r²SCAN+rVV10 run on a-HfO2 surface, F surface density 6.7 nm⁻², ligand transfer F* + SiCl4 → Cl* + SiFCl3, which hands Cl to a top Hf atom (originally bonded to 5 F and 1 O), lateral cell area of 1.19 nm² (remark: one patch of a glass that a learned potential made; the surface is metastable, as it has a lower form) finished: Bader charge of the reacting Hf atom at the transition state = 2.79 e, Bader charge of the reacting F atom at the transition state = -0.85 e, Bader charge of the reacting Si atom at the transition state = 3.04 e, Bader charge of the reacting Cl atom at the transition state = -0.69 e
r²SCAN+rVV10 run on polar orthorhombic (Pca21) HfO2 with In on 6.25% of the cation sites and compensating vacancies on 1.56% of the O sites, (001) epitaxial film, -2% biaxial strain, alloy modeled by one Hf30In2O63 SQS finished: mean Bader charge of In = 2.01 e, mean Bader charge of Hf = 2.72 e, mean Bader charge of O = -1.36 e
harmonic transition-state theory on RPBE//rev-vdW-DF2 run on step in which adsorbed AlH3 and adsorbed ScI3 react to give adsorbed AlH3I and adsorbed ScI2 on Al/Sc-terminated Al3Sc(111) (remark: a pose with a barely broken bond is lower; the barrier may be too low, as DFT didn't follow the whole path) finished: log10 of the backward rate constant in s⁻¹ (300 °C, per site at unit coverages) = 10.8
r²SCAN on HSE06 geometries run on InGaZnO4 (space group P2/m), Al on Ga's site next to N on O's site, Ga and Zn ordered in rows, charge +2, spin 1/2, on the O site with 2 Ga and 2 Zn at a mean 1.99 Å, about Cs symmetry, nucleus: Al with 4 O at 1.76 to 2.04 Å and 1 N at 1.85 Å, part of the defect, 1.85 Å from the atom with the most spin (remark: the isotropic part lacks core polarization) finished: isotropic ²⁷Al hyperfine coupling a = -15.0 MHz, axial ²⁷Al hyperfine coupling b (A∥ = a + 2b) = 0.85 MHz